CdPoO3 (#161); r2SCAN meta-GGA; ΔEf -1.15 eV/atom
TlLa15AcIr15O48 (#1); r2SCANh; ΔEf -2.27 eV/atom
Sr4AcAsSe4 (#87); r2SCAN+rVV10; ΔEf -2.23 eV/atom
LiSr5GdMg5O12 (P21/m); HSEsol; ΔEf -2.81 eV/atom
Ni7CoNSe15 (#8); r2SCAN meta-GGA; ΔEf -0.20 eV/atom
NaLi5MgTe4 (#15); optB86b-vdW; ΔEf -0.99 eV/atom
AlPa2TaN6 (#14); r2SCAN meta-GGA; ΔEf -1.61 eV/atom
CeTi7O16 (#8); r2SCAN meta-GGA; ΔEf -3.33 eV/atom
BaAlGeN3 (#31); HSE06 hybrid DFT; ΔEf -0.83 eV/atom
ZnGeWO6 (#149); r2SCAN meta-GGA; ΔEf -1.92 eV/atom
Hf3Nb4C5 (#2); r2SCAN meta-GGA; ΔEf -0.78 eV/atom
Nb3Hg (P4/nmm); r2SCAN meta-GGA; ΔEf 0.08 eV/atom
Cs2LiAlAs2 (#115); optB86b-vdW; ΔEf -0.65 eV/atom
HfPtGe (#186); r2SCAN meta-GGA; ΔEf -0.98 eV/atom
Ni11Pt20Cu4Au4Zn3 (#65); r2SCAN meta-GGA; ΔEf -0.18 eV/atom
Sc12Co4IrSn (#71); r2SCAN meta-GGA; ΔEf -0.40 eV/atom
Cs2Sc9Te12 (#162); r2SCAN+rVV10; ΔEf -1.43 eV/atom
ScTiCo2Si2 (#11); r2SCAN meta-GGA; ΔEf -0.76 eV/atom
Zn3Ga2N4 (#186); r2SCAN meta-GGA; ΔEf -0.26 eV/atom
Y3GaO6 (#36); HSE06 hybrid DFT; ΔEf -3.30 eV/atom
scheelite lanthanum niobate; r2SCAN meta-GGA; ΔEf -3.42 eV/atom
Ag16AuB15O32 (#1); r2SCANh; ΔEf -1.53 eV/atom
HfTi2O6 (#162); r2SCAN meta-GGA; ΔEf -3.45 eV/atom
CsRbPdGe2 (#51); r2SCAN+rVV10; ΔEf -0.25 eV/atom